DFT results

The V(S)⁰ defect (3-fold site) in Ta4AlS8 [#119] (26-atom cell) was studied in HSE06, where its near-Fermi-level density of states (DOS, window half-width ≈ 0.4 eV) equals 0.231 states/eV per atom.
Within HSE06, Sr2Pt4Zn3Al [#115] is found to have a near-Fermi-level density of states (DOS, window half-width ≈ 0.4 eV) of 0.287 states/eV per atom.
Within MS-PBEl, the Rh(Co) defect (site 2 of 3) in Ir2Co5 [#166] (5% Rh) is found to have a near-Fermi-level density of states (DOS, window half-width ≈ 0.4 eV) of 0.957 states/eV per atom, a spin polarization around the Fermi energy of -41.42 %, a net magnetic moment of the simulation cell (spin only) of 40.19 Bohr magnetons and a largest local spin magnetic moment μ_spin of 1.959 Bohr magnetons.
Within r2SCAN+D3(BJ), the Ti(Ta) defect in HfTa2Nb2C5 [#166] (1 in 8) is found to have a near-Fermi-level density of states (DOS, window half-width ≈ 0.4 eV) of 0.280 states/eV per atom.
As2SO [#2] was studied in rVV10, where its near-Fermi-level density of states (DOS, window half-width ≈ 0.4 eV) equals 0.175 states/eV per atom, its GH equals 10.17 GPa, its VRH Young's modulus equals 26.65 GPa, its highest phonon frequency at q = 0 for the cell used in the calculation equals 530.9 cm⁻¹ and its ν_VRH equals 0.310.
Zr2Ta2WC5 [#8] was studied in PBEsol, where its near-Fermi-level density of states (DOS, window half-width ≈ 0.4 eV) equals 0.298 states/eV per atom.
Ag6InSb [#25] was studied in r²SCAN, where its near-Fermi-level density of states (DOS, window half-width ≈ 0.4 eV) equals 0.269 states/eV per atom.
Within LDA, the V(Pt)⁰ defect in Ti2Pt3Pd3 [#194] (48-atom cell) is found to have a near-Fermi-level density of states (DOS, window half-width ≈ 0.4 eV) of 0.416 states/eV per atom.
The Sc(Nb) defect (site 2 of 3) in Nb3WS8 [#8] (1 in 9) was studied in MS-PBEl, where its near-Fermi-level density of states (DOS, window half-width ≈ 0.4 eV) equals 0.486 states/eV per atom.
The Si(Sn) defect in D019 Fe3Sn (16.7% Si) was studied in HSE06, where its near-Fermi-level density of states (DOS, window half-width ≈ 0.4 eV) equals 0.292 states/eV per atom, its spin polarization around the Fermi energy equals -22.14 %, its net magnetic moment of the simulation cell (spin only) equals 53.04 Bohr magnetons and its largest local spin magnetic moment μ_spin equals 3.146 Bohr magnetons.
The Ta(Nb) defect in NbWMoS6 [#156] (1 in 4) was studied in GFN1-xTB (tight binding) (remark: doubtful: the cells may differ in a second way, such as a distortion that only some of them made, so their differences needn't come from the stated change), where its near-Fermi-level density of states (DOS, window half-width ≈ 0.4 eV) equals 0.324 states/eV per atom.
Within BEEF-vdW, the H(i)⁰ defect in SrAcFeO4 [#107] (35-atom cell) is found to have a near-Fermi-level density of states (DOS, window half-width ≈ 0.4 eV) of 0.405 states/eV per atom, a spin polarization around the Fermi energy of -74.49 %, a net magnetic moment of the simulation cell (spin only) of 21.44 Bohr magnetons and a largest local spin magnetic moment μ_spin of 3.563 Bohr magnetons.
The Rh(Cu) defect in Pt7Cu [#225] (1 in 4) was studied in N12 (remark: doubtful), where its near-Fermi-level density of states (DOS, window half-width ≈ 0.4 eV) equals 1.326 states/eV per atom.
Within PBEsol, the N(O) defect in Ca6Al2O [#12] (1 in 4) is found to have a near-Fermi-level density of states (DOS, window half-width ≈ 0.4 eV) of 0.771 states/eV per atom.
The V(Cu)⁰ defect (site 1 of 2) in AgCu4F8 [#12] (26-atom cell) was studied in r2SCAN+rVV10, where its near-Fermi-level density of states (DOS, window half-width ≈ 0.4 eV) equals 0.230 states/eV per atom, its spin polarization around the Fermi energy equals -63.28 %, its net magnetic moment of the simulation cell (spin only) equals 7 Bohr magnetons and its largest local spin magnetic moment μ_spin equals 0.773 Bohr magnetons.
The V(Al)⁰ defect (14-fold site) in Ru2PtAl3 [#65] (24-atom cell) was studied in vdW-DF2, where its near-Fermi-level density of states (DOS, window half-width ≈ 0.4 eV) equals 0.619 states/eV per atom.
Within PBEsol, the Pt(Cu) defect in Rh2CuAl [#225] (1 in 8) is found to have a near-Fermi-level density of states (DOS, window half-width ≈ 0.4 eV) of 0.916 states/eV per atom.
AuCu7Sn8 [#10] was studied in AM05, where its near-Fermi-level density of states (DOS, window half-width ≈ 0.4 eV) equals 0.336 states/eV per atom.
Within PBEsol, the Cr(Cu) defect in L11 PtCu [#166] (1 in 16) is found to have a near-Fermi-level density of states (DOS, window half-width ≈ 0.4 eV) of 0.580 states/eV per atom, a spin polarization around the Fermi energy of 11.94 % and a largest local spin magnetic moment μ_spin of 2.811 Bohr magnetons.
Within PBEsol, Mo4CoGaSe7S [#160] is found to have a near-Fermi-level density of states (DOS, window half-width ≈ 0.4 eV) of 0.521 states/eV per atom, a spin polarization around the Fermi energy of -25.66 %, a largest local spin magnetic moment μ_spin of 0.684 Bohr magnetons and an enthalpy of mixing ΔH_mix from the F-43m end members Mo4CoGaS8 and Mo4CoGaSe8 of 39.11 meV per atom.
HfZr2TiN4 [C2/m] was studied in r²SCAN, where its near-Fermi-level density of states (DOS, window half-width ≈ 0.4 eV) equals 0.370 states/eV per atom.
Within r²SCAN, Mn2AuC [#166] is found to have a near-Fermi-level density of states (DOS, window half-width ≈ 0.4 eV) of 0.383 states/eV per atom, a spin polarization around the Fermi energy of -45.53 % and a largest local spin magnetic moment μ_spin of 2.829 Bohr magnetons.
Within PBEsol, the Cl(Cu) defect in LaCuO3 [#167] (1 in 8) is found to have a near-Fermi-level density of states (DOS, window half-width ≈ 0.4 eV) of 0.210 states/eV per atom.
The V(Mo)⁰ defect in Mo2Zn9Al3 [#164] (42-atom cell) was studied in r2SCAN+rVV10, where its near-Fermi-level density of states (DOS, window half-width ≈ 0.4 eV) equals 0.272 states/eV per atom.
V3Al2C [#213] was studied in vdW-DF, where its near-Fermi-level density of states (DOS, window half-width ≈ 0.4 eV) equals 0.538 states/eV per atom.
Within r²SCAN, Rh2AgSn4 [#166] is found to have a near-Fermi-level density of states (DOS, window half-width ≈ 0.4 eV) of 0.393 states/eV per atom.
Within r²SCAN, Lu substituting for Sc (site 1 of 3) in Sc5IrZn4 [P4/mmm] (1 in 20) is found to have a near-Fermi-level density of states (DOS, window half-width ≈ 0.4 eV) of 0.637 states/eV per atom.
The Ti(Mo) defect in Nb3Mo2 [#139] (1 in 10) was studied in PBEsol, where its near-Fermi-level density of states (DOS, window half-width ≈ 0.4 eV) equals 0.918 states/eV per atom.
Within PBEsol, the He(i)⁰ defect in SrCuGe [#187] (24-atom cell) (remark: doubtful) is found to have a near-Fermi-level density of states (DOS, window half-width ≈ 0.4 eV) of 0.550 states/eV per atom.
Pd2In3 [#164] was studied in r²SCAN, where its near-Fermi-level density of states (DOS, window half-width ≈ 0.4 eV) equals 0.266 states/eV per atom.
Within r2SCAN+D3(BJ), the V(Nb)⁰ defect (site 1 of 2) in SnZrNb2S8 [#156] (48-atom cell) is found to have a near-Fermi-level density of states (DOS, window half-width ≈ 0.4 eV) of 0.275 states/eV per atom.
The Hf(W) defect (next to 4 Ta and 4 W) in Ta2W5 [#166] (1 in 20) was studied in r²SCAN, where its near-Fermi-level density of states (DOS, window half-width ≈ 0.4 eV) equals 0.484 states/eV per atom.